K2Na2PdPtAs4 (#12) by MACE-MPA-0 (machine-learned potential) -> atomic volume 25.1 A^3/atom